Calculated properties

Q: What does G0W0@ωB97X-D3(BJ)//ωB97X-D3(BJ) give for gaseous NHCl (name: chlorohydridonitrogen) (remark: not checked against measurements)?
A: The negative of the energy of occupied level 7 relative to vacuum, counted from the highest, degenerate levels grouped is 14.9 eV, the negative of the energy of occupied level 8 relative to vacuum, counted from the highest, degenerate levels grouped is 16.8 eV, the negative of the energy of occupied level 9 relative to vacuum, counted from the highest, degenerate levels grouped is 17.2 eV, the negative of the energy of occupied level 10 relative to vacuum, counted from the highest, degenerate levels grouped is 23.2 eV, the negative of the energy of occupied level 11 relative to vacuum, counted from the highest, degenerate levels grouped is 24.1 eV and the negative of the energy of occupied level 12 relative to vacuum, counted from the highest, degenerate levels grouped is 29.2 eV.

Task: estimate the r2SCAN ΔSCF result for a vacancy–Ca defect pair (V_O–Ca_Ga) in β-gallium oxide (charge +1, on the Ga site with 4 O at 1.84 to 1.87 Å, the O site with 3 Ga at 1.84 to 1.94 Å and the Ga site with 6 O at 1.94 to 2.07 Å, atom: O with 2 Ga at 1.80 to 1.89 Å and 1 Ca at 2.17 Å, 2.2 Å from the defect) (remark: such values missed their lab check).
Answer: O 1s BE shift referenced to the same crystallographic site in the pristine host -0.49 eV, O 1s core-level binding energy shift relative to the average over O sites in the perfect crystal -0.72 eV, initial-state contribution to the O 1s core-level shift relative to the same site in the perfect crystal -0.59 eV and screening contribution to the O 1s binding-energy shift with respect to the corresponding site in the pristine crystal 0.10 eV

Q: What does HSE06 (relaxed in HSE06) give for O at an interstitial site in amorphous In-Zn oxide (In:Zn = 1:2 at. ratio) (remark: a learned potential made the glass; not checked against measurements; it may sooner change its charge at most sites; a lower hop is often missed)?
A: The standard deviation over sites of the lowest single-hop barrier (charge 0, the O-O bond passes to another pair of O) is 0.22 eV.

Q: What does r2SCAN+rVV10//rev-vdW-DF2 give for the reaction MoH2Cp2* → MoHCp2* + H* on Mo(111) (remark: the same calculation in rev-vdW-DF2 missed its lab check; an adsorbate's ring lies on the surface, and has nearly left its metal; it probably has a faster way to split)?
A: The energy barrier for the surface reaction from the adsorbed initial state is 0.01 eV.

Q: What does ωB97M-V//ωB97X-D3(BJ) give for gaseous Mo(OSiH2OSiH2N(CH3)2)(N(CH3)2)3?
A: The 2S+1 (ground state) is 1.

Q: What does DD-r2SCAN give for a H–Ta defect pair (H_i–Ta_Hf) in baddeleyite-type hafnium oxide (spin state with total moment 0 μB for defect charge +2 and 1 μB for defect charge +1, metastable form of the defect at charge +1) (remark: one charge is never the lowest (negative U); the pair isn't bound at some charges; such values missed their lab check)?
A: The ΔE_rel at q = +2, initial geometry q = +1 is 0.95 eV, the Huang–Rhys S of the final charge state +2 after a vertical transition at the geometry of charge state +1 is 15, the effective mode energy in charge state +2, one-dimensional +2/+1 configuration coordinate is 57 meV, the ΔE_rel at q = +1, initial geometry q = +2 is 0.92 eV, the Huang–Rhys S of the final charge state +1 after a vertical transition at the geometry of charge state +2 is 15 and the effective mode energy in charge state +1, one-dimensional +2/+1 configuration coordinate is 55 meV.

Task: estimate the r2SCAN+rVV10+SOC result for titanium atom replacing selenium in a free-standing InSe monolayer (remark: the same atoms are lower as another defect; such values missed their lab check).
Answer: (+1/+2) defect level above the top of the valence band -0.76 eV, (+1/+2) defect level below the bottom of the conduction band 2.81 eV, Fermi-level position of the +2/+1 charge-state transition, with the vacuum level as zero -7.00 eV, (0/+1) defect level above the top of the valence band 0.66 eV, (0/+1) defect level below the bottom of the conduction band 1.39 eV and Fermi-level position of the +1/0 charge-state transition, with the vacuum level as zero -5.58 eV

Task: estimate the DFT-PBEsol result for wurtzite ZnS with 25% Mg on the cation sublattice (zero stress, one Zn36Mg12S48 special quasirandom structure (SQS), single-domain) (remark: not checked against measurements).
Answer: elastic modulus C11 112 GPa, elastic modulus C12 57 GPa, elastic modulus C13 47 GPa, elastic modulus C33 127 GPa and elastic modulus C44 24 GPa

Task: estimate the rev-vdW-DF2 result for Ir(C2H4) adsorbed on Al/Ir-terminated IrAl(110) precovered with 5.9 AlCl per nm² (1.02 nm² cell).
Answer: q_Bader(ads) -1.83 e, work function change upon adsorption, ΔΦ -0.79 eV and wavenumber of the stiffest harmonic adsorbate mode 3086 cm^-1

Task: estimate the r2SCAN+rVV10 result for the reaction Ge-Se + HF → Ge-F + H-Se of one molecule with one Ge-Se bond in GeSe with an amorphous structure (for one representative 2.4 Å Ge–Se bond, attacked Ge coordinated by 4 Se, leaving Se by 2 Ge, Ge–Se–Ge angle 98°) (remark: this method missed its lab check on reaction energies; a learned potential made the glass).
Answer: overall reaction energy from the free gas molecule and guest-free glass to the product (negative if downhill) 0.68 eV

Q: What does r2SCAN ΔSCF give for a C–S defect pair (C_i–S_C) in cubic diamond (carbon) (charge +2, atom: C with 3 C at 1.52 to 1.54 Å and 1 S at 1.71 Å, 1.7 Å from the defect) (remark: such values missed their lab check; one k-point can split like atoms by about 0.3 eV)?
A: The C 1s core-level shift relative to the perfect crystal is 2.21 eV, the C 1s BE shift due to initial-state effects, relative to the perfect lattice is 2.44 eV and the final-state term of the C 1s CLS (referenced to the defect-free bulk) is -0.23 eV.

Task: estimate the PBEsol on HSE06 geometries result for Ru incorporated on the Zr sublattice (Ru_Zr) in monoclinic zirconia (space group P2_1/c) (charge 0, spin 1, about C1 symmetry, nucleus: O with 3 Zr at 2.07 to 2.15 Å, 2.8 Å from the atom with the most spin).
Answer: isotropic ¹⁷O hyperfine constant A_iso -5.67 MHz, anisotropic ¹⁷O hyperfine coupling constant b (A∥ = a + 2b) -2.63 MHz, ¹⁷O quadrupolar coupling constant C_Q 1.38 MHz and spin-up minus spin-down electron count in the atom's Voronoi cell 0.034 electrons

Q: What does r2SCAN+rVV10 give for Sc/P co-doped tetragonal Hf0.5Zr0.5O2 (P42/nmc) with 9.38% Sc and 9.38% P on the cation sites (no applied stress, one SQS realization with cell contents Hf13Zr13Sc3P3O64) (remark: this method missed its lab check; the tetragonal cell is distorted, and is tetragonal only on average)?
A: The total energy difference with respect to the polar Pca2_1 polymorph is -143.1 meV per formula unit.

Q: What does optB88-vdW//rev-vdW-DF2 give for Cu(cyclo[CCHCHCHCH])(P(CH3)3) adsorbed on Al/Cu-terminated θ-CuAl2(101) (remark: the same calculation in rev-vdW-DF2 missed its lab check)?
A: The formation energy w.r.t. Cu(s) + CH4(g) + PH3(g) + H2(g) is 5.99 eV.

Q: What does r2SCAN+rVV10//rev-vdW-DF2 give for the reaction Si3H8* → SiH3SiH2* + SiH3* on Ni-terminated δ-Ni2Si(100) (axes b < a < c) precovered with 5.7 Cl per nm² (supercell area of 1.05 nm²) (remark: the same calculation in rev-vdW-DF2 missed its lab check on clean surfaces' barriers; only an estimate, as no saddle converged)?
A: The E_TS − E(gas-phase reactant) is -1.18 eV.

Q: What does PBEsol on r2SCAN geometries give for Pt migration by the vacancy mechanism in VN (space group P-6m2) (on V's site, paired with a vacancy of V, rich limits set by the pure elements or spontaneous vacancies, ignoring other compounds) (remark: the same calculation in r2SCAN missed its lab check; a structure wasn't relaxed in its final electronic state; diffusion in real samples may be far faster)?
A: The V-rich activation energy for diffusion via equilibrium vacancies is 7.03 eV and the N-rich activation energy for diffusion via equilibrium vacancies is 4.28 eV.